DFT results

Formula & Space group & Case & Functional & Remark & Result \\
\hline
sodium platinum iodide (Na2PtI6) & R-3 & -3% [11-20] uniaxial strain & PET-OMat-S+D3(BJ) (machine-learned potential) & - & lowest optical phonon at the zone centre (negative if imaginary) 37.25 cm⁻¹ \\
AsIn4NP2 & P-4m2 & - & PET-OMat-S (machine-learned potential) & - & lowest optical phonon at the zone centre (negative if imaginary) 47.74 cm⁻¹ \\
inverse Heusler CoMn2Si & - & - & r2SCAN & doubtful & lowest optical phonon at the zone centre (negative if imaginary) 274.6 cm⁻¹ \\
lutetium scandium indium oxide (Lu2ScInO) & P4/mmm & at the lattice parameters of Y2ScInO & r2SCAN & - & lowest optical phonon at the zone centre (negative if imaginary) 98.54 cm⁻¹ \\
copper aluminum bismuth oxide (Cu2AlBiO6) & R3 & - & MACE-MPA-0 (machine-learned potential) & - & lowest optical phonon at the zone centre (negative if imaginary) 106.0 cm⁻¹ \\
ordered Ge0.5Si0.5C & P-4m2 & under 8 GPa pressure & PBEsol & - & lowest optical phonon at the zone centre (negative if imaginary) 283.6 cm⁻¹; mean electronic relative permittivity 7.430; mean lattice thermal conductivity at 300 K 257.0 W/(m K); lattice thermal conductivity across the c axis at 300 K 280.3 W/(m K); lattice thermal conductivity along the c axis at 300 K 210.4 W/(m K); mean lattice thermal conductivity at 300 K with a single isotope of each element 422.0 W/(m K) \\
tin tantalum germanide (SnTaGe2) & Pmc2_1 & - & HSE06 & - & lowest optical phonon at the zone centre (negative if imaginary) 10.84 cm⁻¹ \\
hafnium zirconium tin arsenide (HfZrSn2As2) & P4mm & - & SevenNet-l3i5 (machine-learned potential) & - & lowest optical phonon at the zone centre (negative if imaginary) 53.31 cm⁻¹ \\
AuCu2S4Sb & I-42m & under uniaxial strain of +2% in the [001] direction, other dimensions fixed & PBEsol & - & lowest optical phonon at the zone centre (negative if imaginary) 16.20 cm⁻¹ \\
AlAgZn intermetallic & P-6m2 & at the lattice parameters of MgAgZn & PBEsol & - & lowest optical phonon at the zone centre (negative if imaginary) -28.83 cm⁻¹ \\
Hf3Au6Zn2Ga & Immm & - & r2SCAN & - & lowest optical phonon at the zone centre (negative if imaginary) 23.44 cm⁻¹ \\
BaNiSn2 intermetallic & R-3m & - & PBEsol & - & lowest optical phonon at the zone centre (negative if imaginary) 86.38 cm⁻¹; resistivity from phonons at 300 K (in the basal plane) 16.55 μΩ cm; resistivity from phonons at 300 K (along c) 38.11 μΩ cm; electron-phonon coupling constant λ 0.284; electrons' mean free path at 300 K 9.840 nm \\
CdMg4S4Se & I-4m2 & - & r2SCAN+D4 & - & lowest optical phonon at the zone centre (negative if imaginary) 53.14 cm⁻¹; mean electronic relative permittivity 4.157; long-wavelength refractive index (mean over directions) 2.039; birefringence (extraordinary less ordinary index) -0.006 \\
potassium lithium bismuth antimonide (K2Li4BiSb) & Pmm2 & - & HSE06 & - & lowest optical phonon at the zone centre (negative if imaginary) 64.65 cm⁻¹ \\
strontium telluride (SrTe) & P6_3/mmc & under 3 GPa pressure & LDA & - & lowest optical phonon at the zone centre (negative if imaginary) 93.45 cm⁻¹ \\
ordered Hg0.75Zn0.25Te & Amm2 & under 2 GPa pressure & Stillinger-Weber (force field) & - & lowest optical phonon at the zone centre (negative if imaginary) 38.59 cm⁻¹ \\
AlB2-type ZrB2 & P6/mmm & +0.5% biaxial strain in the (10-10) plane & MACE-MPA-0 (machine-learned potential) & - & lowest optical phonon at the zone centre (negative if imaginary) 399.5 cm⁻¹ \\
La2S2Te & Immm & - & PBEsol & - & lowest optical phonon at the zone centre (negative if imaginary) 27.49 cm⁻¹ \\
Zr2Mo2C3Si & Imm2 & - & PET-MAD-S 1.6 (machine-learned potential) & - & lowest optical phonon at the zone centre (negative if imaginary) -130.8 cm⁻¹ \\
MoNbSe3Te & P3m1 & under biaxial strain of -1% in the (0001) plane & r2SCAN+D3(BJ) & - & lowest optical phonon at the zone centre (negative if imaginary) 23.92 cm⁻¹ \\
zinc lead phosphide (ZnPbP2) & I-42d & under biaxial strain of +1% in the (001) plane & PET-OMat-S+D3(BJ) (machine-learned potential) & - & lowest optical phonon at the zone centre (negative if imaginary) 57.85 cm⁻¹ \\
CdZn4Se3Te2 & R3m & - & PBEsol & - & lowest optical phonon at the zone centre (negative if imaginary) 24.85 cm⁻¹ \\
SrCrF6 & P312 & on the lattice of SrMoF6 & PET-OMat-S (machine-learned potential) & - & lowest optical phonon at the zone centre (negative if imaginary) 68.44 cm⁻¹ \\
Al3As5B2 & Imm2 & - & HSE06 & - & lowest optical phonon at the zone centre (negative if imaginary) 81.53 cm⁻¹ \\